Calculated properties

crystal, symmetry, case, method, max. displacement of host atoms [angstrom]
Fe2TeSO8F2, C2, "neutral O interstitial, 28-atom cell", DFT-PBEsol, 1.112